Simulation summary

r2SCAN+rVV10 gives the Ru₅Si₃(110)/germanium(110) interface a shortest distance across of 2.44 Å and an interface dipole of 0.22 eV. r2SCAN+rVV10 gives the cobalt monosilicide (111)/silver thiophosphate (110) interface a shortest distance across of 2.12 Å and an interface dipole of 0.15 eV. r2SCAN+rVV10 with HSE06 band edges gives germanium selenide (100) covered by zinc carbonate (101̄4) a valence offset (film less substrate) of -3.30 eV and a conduction offset (film less substrate) of 1.21 eV. r²SCAN predicts that Mg₃In on alumina (remark: a learned potential made the glass; this method failed a lab check: effective work function on HfO₂) has an effective work function of 3.509 eV.